| Compound | Case | Method | Remark | Result |
|---|---|---|---|---|
| a-HfO2 with a surface OH coverage of 6.7 per nm² | reaction HfCl4 → HfCl3* + Cl* at a full inhibitor layer of CF3C2H4SH (bound by CF3C2H4SH + OH* → C3H4SF3* + H2O; 3.3 per nm²), 1.19 nm² supercell, gas pressure 10 Pa | transition-state theory on ωB97M-V//r²SCAN+rVV10 | not checked against measurements; from a constrained structure, not a true saddle; one patch of a glass that a learned potential made; the product can fall back, so it assumes a further step that takes 1 s; the top may be a constrained point on the way into the layer; with estimated vibrations | log10 of the net rate per site in s⁻¹ at 150 °C, ignoring competing reactions -7.8; log10 of the net rate per site in s⁻¹ at 250 °C, ignoring competing reactions -7.1; log10 of the net rate per site in s⁻¹ at 350 °C, ignoring competing reactions -8.1 |
| a-Al2O3 with a surface OH coverage of 7.2 per nm² | reaction O-[C6H12BO2]* + MoO2Cl2 → O-MoO2Cl* + [C6H12BO2]Cl at a full inhibitor layer of pinacolborane (bound by HBpin + H* → BC6H12O2* + H2; 2.7 per nm²), A = 1.11 nm² per cell | rev-vdW-DF2//r²SCAN+rVV10 | not checked against measurements; one patch of a glass that a learned potential made; the slab has a lower form | E(adsorbed products) − E(separated reactants) 0.17 eV; ΔEr for non-interacting reactants going to non-interacting products 0.53 eV |